Computed values

## amorphous InGaZnO4 of low density (4.75 g/cm³), In atom (with a share of the trapped electrons; neighbours O at 2.21, 2.21, 2.24 and 2.29 Å; nearest metal In at 3.14 Å; 1.76 Å from the defect) at an O vacancy (charge 0; the missing O was bonded to 3 In; nearest metals In at 1.8 Å, In at 1.9 Å, In at 2.3 Å, Ga at 3.2 Å and Zn at 3.6 Å)
r²SCAN results
remark: not checked against measurements; a learned potential made the glass; with the core hole its sign may differ
initial-state chemical shift of the In 1s binding energy from its mean in the defect-free film: 0.59 eV
initial-state contribution to the In 1s binding energy shift, referenced to the same atom with no defect present: 0.43 eV